DFT results

At the transition-state theory on optB88-vdW//r2SCAN+rVV10 level, the reaction O-H* + Ru(tmm)(CO)3 → O-Ru(CO)3(tmm·H)* (Ru(tmm)(CO)3 = tricarbonyl(trimethylenemethane)ruthenium) at a full inhibitor layer of pivalic acid (bound by tBuCOOH + OH* → C5H9O2* + H2O; 2.8 per nm²) on amorphous SiO₂ with 4.1 OH/nm² (1.45 nm² cell, gas at 10 Pa) (remark: not checked against measurements; one patch of a glass that a learned potential made; the product can fall back, so it assumes a further step that takes 1 s; the slab has a lower form; with estimated vibrations) shows a lg(r_net / s⁻¹) per site, competing pathways excluded, T = 150 °C of -17.7, a lg(r_net / s⁻¹) per site, competing pathways excluded, T = 250 °C of -16.6 and a lg(r_net / s⁻¹) per site, competing pathways excluded, T = 350 °C of -16.2.